DFT results

HgCd2Cl6 [C2/m]
functional: r²SCAN+rVV10
hole DOS mass mdh: 5.8 m_0
effective density of states for holes at T = 300 K: 3.5e+20 cm^-3
energy offset between the first and second valence bands: 0.00 eV

CdPSe2S [C2/m]
functional: r²SCAN+rVV10
hole DOS mass mdh: 1.9 m_0
effective density of states for holes at T = 300 K: 6.7e+19 cm^-3
energy offset between the first and second valence bands: 0.23 eV

Ge2SiAs3 [C2/m]
functional: r²SCAN+rVV10
hole DOS mass mdh: 1.1 m_0
effective density of states for holes at T = 300 K: 2.9e+19 cm^-3
energy offset between the first and second valence bands: 0.39 eV

GeSiS3 [P21/c]
functional: r²SCAN+rVV10
hole DOS mass mdh: 4.1 m_0
effective density of states for holes at T = 300 K: 2.1e+20 cm^-3
energy offset between the first and second valence bands: 0.03 eV

TlNb3VCl11 [Pnma]
functional: r²SCAN+U
hole DOS mass mdh: 7.5 m_0
effective density of states for holes at T = 300 K: 5.2e+20 cm^-3
energy separation to the next valence band of the same spin: 0.00 eV

AuAlS2 [C2/c]
functional: r²SCAN+rVV10
hole DOS mass mdh: 1.7 m_0
effective density of states for holes at T = 300 K: 5.5e+19 cm^-3
energy offset between the first and second valence bands: 0.59 eV

CaZn2Cl6 [C2/m]
functional: r²SCAN+rVV10
hole DOS mass mdh: 5.1 m_0
effective density of states for holes at T = 300 K: 2.9e+20 cm^-3
energy offset between the first and second valence bands: 0.02 eV

InSnICl2 [P1]
functional: r²SCAN+rVV10
hole DOS mass mdh: 1.1 m_0
effective density of states for holes at T = 300 K: 2.8e+19 cm^-3
energy offset between the first and second valence bands: 1.11 eV